{"formula": "InGeAsO₆", "sg": "#149", "xc": "r2SCAN meta-GGA", "density [g/cm³]": 6.30, "energy above competing phases [meV/atom]": -17, "cohesive energy [eV/atom]": 4.60}
{"formula": "CuInSe₂ with a CuGaSe₂ content of 30% and zinc doping of 10^17 cm⁻³, for a growth temperature of 350 °C, an anion share of 1 and a copper share of 1", "xc": "VASP (PBEsol)", "remark": "in holes, at the solubility limit", "log10 of the doping limit per cm³": 20.73}
{"formula": "Re47Sn", "sg": "P-62m", "xc": "r2SCAN meta-GGA", "magnetic moment [μB/atom]": 0.0}
{"formula": "DyIr₃B₂", "sg": "#191", "case": "(101̄0) surface plane", "xc": "r2SCAN meta-GGA", "surface energy [J/m2]": 2.3}
{"formula": "wurtzite AlN", "sg": "P63mc", "xc": "r2SCAN meta-GGA", "magnetic moment [μB/atom]": 0.0}
{"formula": "Ac3Au2Si2", "sg": "Immm", "xc": "r2SCAN meta-GGA", "surface energy of the lowest termination of the easiest face [J/m²]": 0.48, "work function of the lowest termination of the easiest face [eV]": 2.28}
{"formula": "LaPaIr₂", "sg": "#59", "xc": "r2SCAN meta-GGA", "magnetic moment [μB/atom]": 0.0}
{"formula": "La3Ni4", "sg": "R-3m", "xc": "DFT (PBE)", "formation energy [eV/atom]": -0.3}